Calculated properties

Compound; Symmetry; Theory; Result
BaNiO3 (barium nickelate); P63cm; DFT-HSE06; computed energy gap 3.3 eV
Ti4BN2; Cmcm; r2SCAN with the coupling to phonons; electronic heat capacity coefficient γ_el (r2SCAN functional) 7.32 mJ/(mol K²)